{"compound": "Ru substituting for Rh at the coincidence interface of RhAl(110) with O-terminated α-quartz SiO2(0001)", "system": "substituting on the most open Rh site, one solute atom per 1.25 nm², matched at 10:6 surface cells, rotated by 0°, SiO2 strained by 0.9% and -1.1%", "method": "r²SCAN", "remark": "not checked against measurements; an idealized interface, with no sites tried inside the SiO2; the partner has distorted", "segregation energy relative to a substitutional site in bulk RhAl (negative = favorable segregation) [eV]": 0.29}
{"compound": "Zn→Rh substitution (Zn in place of Rh) at the Σ3 (112)[1-10] symmetric tilt GB in CsCl-structure RhAl", "system": "one impurity atom per 0.87 nm²", "method": "RPBE", "remark": "not checked against measurements", "segregation energy at the most stable site, relative to a substitutional site in bulk RhAl (negative = favorable segregation) [eV]": -1.00}